First-principles data

Calculations on hole carriers in HgAg₂GeTe₂S₂ (Fmm2, #42) with r2SCAN + SOC (remark: The undoped crystal's own electrons and holes change the coefficient by 10 μV/K or more up to 10¹⁹ per cm³ at 300 K, up to 10²⁰ at 600 K and up to 10²⁰ at 900 K, and the second set's often at heavier doping and lower temperature too. Those values, of which some even have their sign reversed, hang on the overlap, and on giving electrons and holes the same relaxation time. r2SCAN can close a real gap. HSE06 gives these bands a gap of 0.43 eV) yield a largest ratio of power factor to scattering time at 300 K of 17 ×10¹⁰ W/(m K² s), a largest ratio of power factor to scattering time at 600 K of 37 ×10¹⁰ W/(m K² s) and a largest ratio of power factor to scattering time at 900 K of 49 ×10¹⁰ W/(m K² s).
With r2SCAN + SOC, we obtain for hole carriers in ZnMg₂SeS₂ (Cmc2₁, #36) a largest ratio of power factor to scattering time at 300 K of 8.0 ×10¹⁰ W/(m K² s), a largest ratio of power factor to scattering time at 600 K of 23 ×10¹⁰ W/(m K² s) and a largest ratio of power factor to scattering time at 900 K of 35 ×10¹⁰ W/(m K² s).
Calculations on conduction electrons in K₂Se₂ (P-62m, #189) with HSE06 + SOC yield a largest ratio of power factor to scattering time at 300 K of 28 ×10¹⁰ W/(m K² s), a largest ratio of power factor to scattering time at 600 K of 68 ×10¹⁰ W/(m K² s) and a largest ratio of power factor to scattering time at 900 K of 100 ×10¹⁰ W/(m K² s).
Calculations on conduction electrons in YLaO₂Te (I4mm, #107) with r2SCAN + SOC yield a largest ratio of power factor to scattering time at 300 K of 13 ×10¹⁰ W/(m K² s), a largest ratio of power factor to scattering time at 600 K of 25 ×10¹⁰ W/(m K² s) and a largest ratio of power factor to scattering time at 900 K of 35 ×10¹⁰ W/(m K² s).
With r2SCAN + SOC, we obtain for conduction electrons in NbBa₂Li₃N₄ (C2/c, #15) a largest ratio of power factor to scattering time at 300 K of 18 ×10¹⁰ W/(m K² s), a largest ratio of power factor to scattering time at 600 K of 36 ×10¹⁰ W/(m K² s) and a largest ratio of power factor to scattering time at 900 K of 48 ×10¹⁰ W/(m K² s).
With r2SCAN + SOC, we obtain for hole carriers in InHgAsSe (R3m, #160) (remark: The undoped crystal's own electrons and holes change the coefficient by 10 μV/K or more up to 10¹⁹ per cm³ at 300 K, up to 10¹⁹ at 600 K and up to 10²⁰ at 900 K, and the second set's often at heavier doping and lower temperature too. Those values, of which some even have their sign reversed, hang on the gap, and on giving electrons and holes the same relaxation time. r2SCAN can close a real gap) a largest ratio of power factor to scattering time at 300 K of 7.1 ×10¹⁰ W/(m K² s), a largest ratio of power factor to scattering time at 600 K of 25 ×10¹⁰ W/(m K² s) and a largest ratio of power factor to scattering time at 900 K of 49 ×10¹⁰ W/(m K² s).
Calculations on hole carriers in PaRbF₆ (Cmme, #67) with HSE06 + SOC (remark: The holes are so heavy that they may hop rather than move in bands, which the calculation assumes) yield a largest ratio of power factor to scattering time at 300 K of 5.9 ×10¹⁰ W/(m K² s), a largest ratio of power factor to scattering time at 600 K of 6.0 ×10¹⁰ W/(m K² s) and a largest ratio of power factor to scattering time at 900 K of 6.1 ×10¹⁰ W/(m K² s).
With HSE06 + SOC, we obtain for hole carriers in cubic W₂HfO₈ (remark: The holes are so heavy that they may hop rather than move in bands, which the calculation assumes) a largest ratio of power factor to scattering time at 300 K of 10 ×10¹⁰ W/(m K² s), a largest ratio of power factor to scattering time at 600 K of 9.6 ×10¹⁰ W/(m K² s) and a largest ratio of power factor to scattering time at 900 K of 8.3 ×10¹⁰ W/(m K² s).